Formula, Symmetry, Case, Method, Remark, Result, experiment
LaMnSi2, Cmcm, -, HSE06, -, density of states within about 0.2 eV of the Fermi level 0.218 states/eV per atom; spin polarisation near the Fermi level 0.40 %; largest spin moment on one atom 4.133 μB, "ordered moment 2.07 μB (TbFeSi2 type, for Mn, neutron diffraction)"
Co3Si, "P6_3/mmc, hexagonal", +2% axial strain in the [0001] direction, r2SCAN, -, "density of states within about 0.2 eV of the Fermi level 0.919 states/eV per atom; energy relative to the unstrained cell 5.719 meV/atom; uniaxial stress, positive in tension 8.808 GPa", -
Hf3S5Te, "P3m1, trigonal", +3.6% biaxial (0001) strain at constant perpendicular cell length, BEEF-vdW, -, "density of states within about 0.2 eV of the Fermi level 0.195 states/eV per atom; energy relative to the unstrained cell 24.12 meV/atom; mean in-plane stress, positive in tension 4.160 GPa", -
FeB4 (iron tetraboride), "Pnnm, orthorhombic", -, OFR2, -, density of states within about 0.2 eV of the Fermi level 0.373 states/eV per atom, -
Zr2PtNiSi4, "Pm, monoclinic", ε_biax = +1.5% in the (100) plane, r2SCAN, -, "density of states within about 0.2 eV of the Fermi level 0.493 states/eV per atom; energy relative to the unstrained cell 4.545 meV/atom; mean in-plane stress, positive in tension 3.124 GPa", -
VNi, "P4/mmm, tetragonal", "uniaxial ε_[001] = +1%, ε_⊥ = 0", PBEsol, -, "density of states within about 0.2 eV of the Fermi level 0.913 states/eV per atom; mean Fermi velocity 3.670 10⁵ m/s; energy relative to the unstrained cell 1.219 meV/atom; uniaxial stress, positive in tension 3.690 GPa", -
Mo2Si, "I4/mcm, tetragonal", -, r2SCAN, -, density of states within about 0.2 eV of the Fermi level 0.700 states/eV per atom, -
Ti3NiS6, R-3, -, rSCAN, -, density of states within about 0.2 eV of the Fermi level 0.314 states/eV per atom, -
Pt2Ge3Se5, "R-3m, rhombohedral", P = 6 GPa, HSE06, doubtful, density of states within about 0.2 eV of the Fermi level 0.331 states/eV per atom, -
TaRu2In, "Fm-3m, cubic", "+2.25% shear, axes [110] and [001]", r2SCAN, "doubtful: the average over energy may be far from the value at the Fermi level itself, and can even change the other way", density of states within about 0.2 eV of the Fermi level 0.119 states/eV per atom, -
Nb2Pb, "I4/mmm, tetragonal", -, PBEsol, -, density of states within about 0.2 eV of the Fermi level 0.470 states/eV per atom; mean Fermi velocity 4.505 10⁵ m/s; shear modulus (Hill average) 78.27 GPa; Young's modulus (Hill average) 200.6 GPa; elastic constant C11 239.2 GPa; elastic constant C12 121.7 GPa, -
Pt2In, "P6_3/mmc, hexagonal", ε_biax = -2% in the (0001) plane, LDA, -, density of states within about 0.2 eV of the Fermi level 0.270 states/eV per atom, -
ScMnPb, "P4/nmm, tetragonal", keeping the ScMnGe lattice, HSE06, -, density of states within about 0.2 eV of the Fermi level 0.352 states/eV per atom; spin polarisation near the Fermi level -64.80 %; largest spin moment on one atom 3.854 μB, -
Sc6ZrTiO2, "Cm, monoclinic", keeping the Sc6HfZrO2 lattice, WC, -, density of states within about 0.2 eV of the Fermi level 1.228 states/eV per atom, -
TiPt, "R-3m, rhombohedral", -, r2SCAN, -, density of states within about 0.2 eV of the Fermi level 1.256 states/eV per atom; mean Fermi velocity 3.306 10⁵ m/s; energy relative to the Pmma structure 395.3 meV/atom, -
Ru2RhNiAl4, "P4mm, tetragonal", -, mBEEF, doubtful, density of states within about 0.2 eV of the Fermi level 0.419 states/eV per atom, -
TiNi4Al5, "P4/mmm, tetragonal", -, r2SCAN, -, density of states within about 0.2 eV of the Fermi level 0.469 states/eV per atom, -
L12 triiron aluminide, -, -, r2SCAN, -, density of states within about 0.2 eV of the Fermi level 0.392 states/eV per atom; mean Fermi velocity 3.627 10⁵ m/s; spin polarisation near the Fermi level -42.32 %; shear modulus (Hill average) 43.52 GPa; Young's modulus (Hill average) 120.4 GPa; elastic constant C11 173.2 GPa, "Fe3Al (DO3, Fm-3m): Young's modulus 140 GPa (nominal Fe3Al, alloy listed with about 2.5 wt% Cr and 1 wt% Nb)"
rocksalt hafnium mononitride, -, +2.4% axial strain in the [111] direction, r2SCAN, -, "density of states within about 0.2 eV of the Fermi level 0.298 states/eV per atom; mean Fermi velocity 10.78 10⁵ m/s; energy relative to the unstrained cell 6.752 meV/atom; uniaxial stress, positive in tension 7.825 GPa", -
PtCo2GeSi2, Amm2, -, r2SCAN, -, density of states within about 0.2 eV of the Fermi level 0.520 states/eV per atom, -
Sc4S2SeTe3, "Imm2, orthorhombic", -, r2SCAN, -, density of states within about 0.2 eV of the Fermi level 0.419 states/eV per atom, -
ZrMnPd6, "P4/mmm, tetragonal", -, LDA, -, density of states within about 0.2 eV of the Fermi level 0.571 states/eV per atom; spin polarisation near the Fermi level 6.66 %; largest spin moment on one atom 3.698 μB, -
NbWMoS6, "P3m1, trigonal", +1.5% axial strain in the [11-20] direction, rev-vdW-DF2, -, density of states within about 0.2 eV of the Fermi level 0.304 states/eV per atom, -
ZrNb3Si2, "Fmm2, orthorhombic", +2% biaxial (010) strain at constant perpendicular cell length, PBEsol, -, "density of states within about 0.2 eV of the Fermi level 0.691 states/eV per atom; energy relative to the unstrained cell 16.61 meV/atom; mean in-plane stress, positive in tension 7.903 GPa", -
Mn4CuC2As, "P-6m2, hexagonal", -, PBEsol, -, density of states within about 0.2 eV of the Fermi level 0.587 states/eV per atom; spin polarisation near the Fermi level -32.32 %; shear modulus (Hill average) 81.82 GPa; Young's modulus (Hill average) 213.8 GPa; elastic constant C11 292.3 GPa; elastic constant C12 110.8 GPa, -
AgInVF6, "F-43m, cubic", -, r2SCAN, -, density of states within about 0.2 eV of the Fermi level 0.905 states/eV per atom; spin polarisation near the Fermi level 100 %; largest spin moment on one atom 1.038 μB, -
Hf4C2GeZn, P-6m2, -, PBEsol, -, density of states within about 0.2 eV of the Fermi level 0.467 states/eV per atom, -
Mg3La3NiPd2, "P-62m, hexagonal", ε_biax = +2% in the (10-10) plane, r2SCAN+SOC, -, density of states within about 0.2 eV of the Fermi level 0.746 states/eV per atom, -
Ni2Co7, Immm, +1% biaxial strain in the (100) plane, r2SCAN, -, "density of states within about 0.2 eV of the Fermi level 0.818 states/eV per atom; spin polarisation near the Fermi level -67.10 %; largest spin moment on one atom 1.986 μB; energy relative to the unstrained cell 2.979 meV/atom; mean in-plane stress, positive in tension 4.296 GPa", -
Nb4P5, I4/m, +0.5% biaxial strain in the (001) plane, PBEsol, -, "density of states within about 0.2 eV of the Fermi level 0.538 states/eV per atom; energy relative to the unstrained cell 0.717 meV/atom; mean in-plane stress, positive in tension 1.778 GPa", -
AgAu3Sn, "C2/c, monoclinic", -, BEEF-vdW, -, density of states within about 0.2 eV of the Fermi level 0.322 states/eV per atom, -
alpha′-Ag3In, "Pm-3m, cubic", +2.4% axial strain in the [110] direction, SCAN, -, density of states within about 0.2 eV of the Fermi level 0.282 states/eV per atom; mean Fermi velocity 12.65 10⁵ m/s, -